a-HfO2, initially bare, after adding HCl at 0.8 nm⁻², recoil ejection of Cl from the surface, topmost Cl, bonded to 1 surface Hf atom, initial velocity along the outward normal, 1.19 nm² supercell, T = 0 K by r2SCAN meta-GGA (remark: a learned potential made the glass) => Cl–Hf internuclear separation for the bond holding it to the surface before the recoil is applied 2.38 angstrom, Bader partial charge on the recoil chlorine atom before it is kicked -0.67 e, mean Bader charge ⟨q_Hf⟩ of its bonding partners before the recoil 2.59 e